Calculated properties

Formula  Symmetry  Functional  Density [g/cm³]  Energy above competing phases [meV/atom]  Cohesive energy [eV/atom]  States at Fermi level [per eV per atom]
Rh2TlAs2  P4/nmm  DFT (r2SCAN)  9.75  209  3.97  0.57